Simulation summary

crystal & space group & theory & centroid of the occupied silver d states [eV] \\
\hline
SnAgTe$_{2}$ & Pmmn, no. 59 & r²SCAN & -4.15 \\